{"formula": "MnTaMoIr", "sg": "F-43m", "xc": "rVV10", "DOS within ~0.4 eV of EF [states/eV per atom]": 0.774, "spin polarization near EF [%]": 48.83, "maximum atom-resolved spin moment [μ_B]": 3.013, "magnetocrystalline anisotropy per atom (positive favours an easy axis over an easy plane) [meV atom⁻¹]": 0.000, "MAE per unit volume (positive for easy-axis anisotropy) [MJ/m³]": 0.000, "orbital magnetic moment μL of the most magnetic species [μ_B]": 0.091}
{"formula": "Mn2FeCo4Ni5", "sg": "Pmm2, No. 25", "xc": "r²SCAN", "DOS within ~0.4 eV of EF [states/eV per atom]": 0.763, "spin polarization near EF [%]": -46.69, "maximum atom-resolved spin moment [μ_B]": 3.455}
{"formula": "NiPtAg4Cu10", "sg": "Pm, No. 6", "case": "-3% uniaxial deformation along [001]", "xc": "r²SCAN", "DOS within ~0.4 eV of EF [states/eV per atom]": 0.373, "strain energy [meV atom⁻¹]": 6.719, "uniaxial stress (tension positive) [GPa]": -5.395}
{"formula": "W3VMn8", "sg": "P3m1, No. 156", "xc": "LAK", "DOS within ~0.4 eV of EF [states/eV per atom]": 1.253}
{"formula": "Ti8MgPdZn2", "sg": "I4/mmm, No. 139", "xc": "GGA-PBEsol", "DOS within ~0.4 eV of EF [states/eV per atom]": 0.934, "G_VRH [GPa]": 43.39, "Hill Young's modulus EH [GPa]": 115.8, "elastic constant C11 [GPa]": 150.3, "elastic constant C12 [GPa]": 84.93, "elastic constant C13 [GPa]": 111.8}
{"formula": "BaTiRuO6", "sg": "P-31c, No. 163", "xc": "optPBE-vdW", "DOS within ~0.4 eV of EF [states/eV per atom]": 0.389, "spin polarization near EF [%]": 70.56, "maximum atom-resolved spin moment [μ_B]": 1.295}
{"formula": "Ga2Al4N3As3", "sg": "P3m1, No. 156", "xc": "TM", "DOS within ~0.4 eV of EF [states/eV per atom]": 0.078}
{"formula": "Cu2VGaO4", "sg": "P-6m2, No. 187", "xc": "r²SCAN", "remark": "doubtful: the run may have ended in a false, metastable or unconverged electronic or spin state", "DOS within ~0.4 eV of EF [states/eV per atom]": 0.290, "spin polarization near EF [%]": 99.74}
{"formula": "MoZr3Se6Te2", "sg": "P3m1, No. 156", "case": "at p = 4.5 GPa", "xc": "rev-vdW-DF2", "DOS within ~0.4 eV of EF [states/eV per atom]": 0.373}
{"formula": "Cr3MnSe8", "sg": "R-3m, No. 166", "case": "-3% (0001) biaxial strain", "xc": "r2SCAN+rVV10", "DOS within ~0.4 eV of EF [states/eV per atom]": 0.423, "spin polarization near EF [%]": 60.36, "maximum atom-resolved spin moment [μ_B]": 3.259, "strain energy [meV atom⁻¹]": 13.30, "average in-plane stress (tensile positive) [GPa]": -3.354}
{"formula": "TiW3S7Te", "sg": "P3m1, No. 156", "xc": "rVV10", "DOS within ~0.4 eV of EF [states/eV per atom]": 0.192, "G_VRH [GPa]": 31.35, "Hill Young's modulus EH [GPa]": 79.00, "elastic constant C11 [GPa]": 190.6, "elastic constant C12 [GPa]": 49.73, "elastic constant C13 [GPa]": 12.98}
{"formula": "Ga7Bi3As2Sb2", "sg": "R3m, No. 160", "xc": "GGA-PBEsol", "DOS within ~0.4 eV of EF [states/eV per atom]": 0.102}